Computed values

wurtzite AlN, Os_{Al} defect, charge -2, spin 3/2, about C3v symmetry, nucleus: Al with 4 N at 1.82 to 1.93 Å, 2.84 Å from the atom with the most spin, mean of 3 alike by hybrid DFT (HSE06) -> ²⁷Al quadrupolar coupling constant -6.29 MHz, η_Q 0.70, net spin within the atom's Voronoi cell 0.029 electrons, s-projected spin magnetization within the atom's PAW sphere 0.001 electrons, spin-up minus spin-down p occupation in the atom's PAW sphere 0.003 electrons, d-orbital spin population in the atom's PAW sphere 0.005 electrons
theta-Al2O3 in C2/m, F_{O}-Hf_{Al} complex, charge -1, spin 1/2, on the O site with 3 Al at a mean 1.83 Å and the Al site with 6 O at a mean 1.93 Å, about C1 symmetry, nucleus: Al with 6 O at 1.85 to 1.98 Å, 3.15 Å from the atom with the most spin by DD-PBE0 on HSE06 geometries -> ²⁷Al quadrupolar coupling constant -1.75 MHz, net spin within the atom's Voronoi cell 0.005 electrons